With r2SCAN+rVV10, we obtain for the (101) surface plane of W2SiS6 [P2, No. 3] (remark: may be polar) a surface energy of 0.82 J/m². With DFT (r2SCAN), we obtain for HgIn2S4 [Fd-3m] a net moment of 0.00 μB per atom. Calculations on NiTi2Mo14S31 [P1, No. 1] with DFT (r2SCAN) yield an energy of formation of -0.93 eV per atom. With DFT (r2SCAN), we obtain for ScHf2N [R-3m, No. 166] a density of 10.19 g/cm³, an energy above competing phases of 24 meV/atom, a cohesive energy of 6.46 eV/atom and a states at Fermi level of 0.35 per eV per atom. Calculations on GeS2 [P4_2/nmc, No. 137] with hybrid DFT (HSE06) yield a theoretical band gap of 2.51 eV. Experimentally, GeS2 (amorphous) has an optical gap of 3.07 eV. With DFT (r2SCAN), we obtain for the (111) surface plane of Ba2CaMoO6 [Fm-3m, No. 225] a surface energy of 1.15 J/m². With DFT (r2SCAN), we obtain for HfTi2O6 [C2/m] a shear modulus of 51 GPa and a Young's modulus of 139 GPa. Calculations on a H interstitial in Ir5Zn2SiB2 [P4/mbm, No. 127] with DFT (r2SCAN) yield a binding energy of one added H atom of -0.84 eV, a volume that one added H atom takes up of 3.2 Å³ and a change of the cell's net moment with one H atom added of 0.00 μB. With DFT (r2SCAN), we obtain for the (010) surface plane of LiCa2Ge3 [Pnnm, No. 58] (remark: on (010), N next to Ca, H to Ca and Ge) a barrier to splitting gaseous NH3 in r2SCAN of 0.36 eV, a barrier to splitting adsorbed NH3 in r2SCAN of 1.13 eV, a transition-state energy for splitting NH3 in r2SCAN of 0.36 eV and an energy of NH3's fragments side by side in r2SCAN of -0.14 eV. With r2SCAN+rVV10, we obtain for Lu8Hf3Se18 [C2, No. 5] a shear modulus of 24 GPa and a Young's modulus of 59 GPa. Calculations on CaMgTe2 [I-42d, No. 122] with r2SCAN+rVV10 yield a shear modulus of 6 GPa and a Young's modulus of 16 GPa. Calculations on Y6TaO12 [R-3, No. 148] with DFT (r2SCAN) yield an elongation of the equilibrium shape of 1, a flatness of the equilibrium shape of 1, a share of the equilibrium shape on its main form of face of 73 %, a mean surface energy of the equilibrium shape of 0.91 J/m², a formation energy of a 5 nm particle of -3.547 eV per atom and a sphericity of the equilibrium shape of 0.85.